r2SCAN with HSE06 band edges gives a S interstitial in CuAuIn2S4 (Fmm2, No. 42) (remark: further charges may be stable) a number of unpaired electrons in the +1 charge state of 1 and a number of unpaired electrons in the 0 charge state of 0.00.

r2SCAN with HSE06 band edges predicts that La on Ca's site in Ba2Ca(BO3)2 (C2/m) (remark: further charges may be stable) has a number of unpaired electrons in the +1 charge state of 0.00 and a number of unpaired electrons in the 0 charge state of 1.

r2SCAN with HSE06 band edges predicts that O on the N site in GaAl2N3 (Cm, No. 8) (Wyckoff position 2a (0.18, 0, 0.48)) (remark: further charges may be stable) has a number of unpaired electrons in the +1 charge state of 0.00 and a number of unpaired electrons in the 0 charge state of 1.

r2SCAN+rVV10 with HSE06 band edges gives N on the Se site in Ba2GeTe2Se2 (P2_1/m, No. 11) (remark: further charges may be stable) a number of unpaired electrons in the 0 charge state of 1 and a number of unpaired electrons in the -1 charge state of 0.00.

r2SCAN with HSE06 band edges predicts that Ni on the Ag site in BaSrAg2Te2F2 (P4mm, No. 99) has a number of unpaired electrons in the +1 charge state of 2, a number of unpaired electrons in the 0 charge state of 1 and a number of unpaired electrons in the -1 charge state of 0.00.

r2SCAN+rVV10 with HSE06 band edges predicts that Ni on the Cd site in CdSiSb2 (I-42d, No. 122) has a number of unpaired electrons in the 0 charge state of 2, a number of unpaired electrons in the -1 charge state of 1 and a number of unpaired electrons in the -2 charge state of 0.00.

r2SCAN with HSE06 band edges predicts that F on the O site in BaMo4O8(PO4)2 (I-42m, No. 121) (Wyckoff 8i, at 0.14 0.14 0.22 in direct coordinates) (remark: further charges may be stable) has a number of unpaired electrons in the +1 charge state of 0.00 and a number of unpaired electrons in the 0 charge state of 1.

r2SCAN with HSE06 band edges predicts that Ca vacancy in Ba2CaWO6 (I4/m) has a number of unpaired electrons in the +4 charge state of 0.00, a number of unpaired electrons in the +3 charge state of 1 and a number of unpaired electrons in the -2 charge state of 0.00.

r2SCAN with HSE06 band edges gives Nb on the Si site in disilicon dinitride oxide (Cmc2_1, No. 36) a number of unpaired electrons in the +1 charge state of 0.00, a number of unpaired electrons in the 0 charge state of 1, a number of unpaired electrons in the -1 charge state of 2, a number of unpaired electrons in the -2 charge state of 1 and a number of unpaired electrons in the -3 charge state of 0.00.

r2SCAN+rVV10 with HSE06 band edges predicts that In on the Sn site in Ba5SnTe6 (C2/m, No. 12) has a number of unpaired electrons in the +1 charge state of 0.00, a number of unpaired electrons in the 0 charge state of 1 and a number of unpaired electrons in the -1 charge state of 0.00.

r2SCAN+rVV10 with HSE06 band edges predicts that Al on the Mg site in Cu2MgSiTe3S (Cm, No. 8) has a number of unpaired electrons in the +1 charge state of 0.00 and a number of unpaired electrons in the 0 charge state of 1.

r2SCAN with HSE06 band edges gives S vacancy in CoAsS (Pmn21) a number of unpaired electrons in the 0 charge state of 0.00 and a number of unpaired electrons in the -1 charge state of 1.